First-principles data

SnSiO4 [F-43m] by r2SCAN (remark: without LO-TO splitting) -> ω$_{max}$(Γ) 1108 cm^-1
Al2 N1 P1 [P3m1], [0001]–[1$\bar{1}$00] shear strain: +6.75% by PBEsol (remark: without LO-TO splitting) -> ω$_{max}$(Γ) 645 cm^-1
GeSi7 [Amm2], at 3 GPa by Tersoff (force field) (remark: without LO-TO splitting) -> ω$_{max}$(Γ) 549 cm^-1
hexagonal close-packed palladium by PBE (remark: without LO-TO splitting) -> ω$_{max}$(Γ) 205 cm^-1
lithium indate [I4$_{1}$/amd], biaxial ε$_{∥}$ = -2.4%, (001) plane by PBEsol (remark: without LO-TO splitting) -> ω$_{max}$(Γ) 612 cm^-1
Sc2InAlN4 [C2/m] by PET-OMat-S (machine-learned potential) (remark: without LO-TO splitting) -> ω$_{max}$(Γ) 632 cm^-1
Hf1 S1 Te1, 2D form, biaxial in-plane strain ε = +1.2% by PET-MAD-S 1.6 (machine-learned potential) (remark: without LO-TO splitting) -> ω$_{max}$(Γ) 272 cm^-1
ordered Sn$_{0.1}$Si$_{0.4}$Ge$_{0.5}$ [R3m] by PET-OMat-S (machine-learned potential) (remark: without LO-TO splitting) -> ω$_{max}$(Γ) 391 cm^-1
Al2 La1 O6 Y1 [P4/mmm] by SevenNet-0 (machine-learned potential) (remark: without LO-TO splitting) -> ω$_{max}$(Γ) 784 cm^-1
BiSbSeTe2 [R3m] by PET-OMat-S+D3(BJ) (machine-learned potential) (remark: without LO-TO splitting) -> ω$_{max}$(Γ) 171 cm^-1
PbSe, sheet, +1% uniaxial strain in its plane, at right angles to a shortest lattice vector, other dimensions held by r2SCAN (remark: without LO-TO splitting) -> ω$_{max}$(Γ) 180 cm^-1
Hf1 N3 Ta2 [P$\bar{3}$m1] by PET-OMat-S (machine-learned potential) (remark: without LO-TO splitting) -> ω$_{max}$(Γ) 530 cm^-1